Calculated properties

Calculations on monoclinic Ba$_2$Ce$_2$O$_5$ (No. 12) with HSE yield a calculated E$_g$ of 2.14 eV.
Calculations on OsTe2 (Pa-3) (on the HSE06 structure) with G0W0@HSE06 yield a calculated E$_g$ of 0.51 eV.